(101) face of α-cristobalite (SiO$_{2}$) bearing 4.9 single silanol groups per square nanometer, reaction O-H* + Hf(MeCp)2Me(OMe) → O-Hf(MeCp)2Me* + MeOH (Hf(MeCp)2Me(OMe) = methoxo(methyl)bis(methylcyclopentadienyl)hafnium), 1.63 nm² supercell, gas pressure 10 Pa; transition-state theory on optB88-vdW//r2SCAN+rVV10 (remark: not checked against measurements); E$_{a}$,des of the gaseous product at 250 °C (Arrhenius) 0.66 eV; log10 of the desorption rate constant of the gaseous product in s⁻¹ at 250 °C 9.8
amorphous HfO$_{2}$ with 6.7×10¹⁴ OH/cm², reaction O-H* + HfCl4 → O-HfCl3* + HCl at a full inhibitor layer of pinacolborane (bound by HBpin + H* → BC6H12O2* + H2; 3.3 per nm²), less one molecule per cell,, 1.19 nm² supercell, gas pressure 10 Pa; transition-state theory on r2SCAN+rVV10 (remark: not checked against measurements; one patch of a glass that a learned potential made; the rate leaves out the wait in a deeper state, so may be far too fast; with estimated vibrations); E$_{a}$,des of the gaseous product at 250 °C (Arrhenius) 0.31 eV; lg(A/s⁻¹), desorption of the gaseous product, T = 250 °C 14.2; log10 of the desorption rate constant of the gaseous product in s⁻¹ at 250 °C 11.3
a-Si$_{3}$N$_{4}$ surface bearing 4.3 NH$_{2}$ groups and 4.3 NH groups per nm², reaction C4H7O2* + H2O → nPrCOOH + OH* at a full inhibitor layer of butanoic acid (bound by nPrCOOH + NH2* → C4H7O2* + NH3; 4.3 per nm²), 1.16 nm² supercell, gas pressure 10 Pa; transition-state theory on optB88-vdW//r2SCAN+rVV10 (remark: r2SCAN+rVV10 missed its lab check on layers' densities and losses; its edge-sharing tetrahedra may be unusually reactive; one patch of a glass that a learned potential made; the slab has a lower form; with estimated vibrations); E$_{a}$,des of the gaseous product at 250 °C (Arrhenius) 0.66 eV; log10 of the desorption rate constant of the gaseous product in s⁻¹ at 250 °C 11.3